HISS predicts that a C dangling bond (backed by three Si) with B in place of the C near the interface of SiO2 on the polar faces of 4H-SiC (0.9 Å into the 4H-SiC from interface 2, the C face, (000-1), of 4H-SiC against SiO2) (remark: one site in one model; not checked against measurements) has a passivation reaction energy (negative if exothermic) exchanging atoms with α-rhombohedral B and graphite (Fermi level at mid-gap of 4H-SiC) of 0.92 eV.